| Formula | Symmetry | System | Theory | Remark | Huang Rhys factor (charge +1, from the geometry of charge 0) | Effective phonon energy (charge +1, along the +1/0 configuration coordinate) [meV] | Huang Rhys factor (charge 0, from the geometry of charge +1) | Effective phonon energy (charge 0, along the +1/0 configuration coordinate) [meV] | Emission width at 0 K (electron capture at charge +1) [eV] |
|---|---|---|---|---|---|---|---|---|---|
| alpha-quartz SiO2 | P3221 | F on O's site next to Mg on Si's site, net spin 0 μB at charge +1 and 1 μB at charge 0 | DD-r2SCAN | it has rearranged away from the named sites; a lower electronic state was found; one vibration describes it poorly; such values missed their lab check | 68 | 53 | 220 | 28 | 1.01 |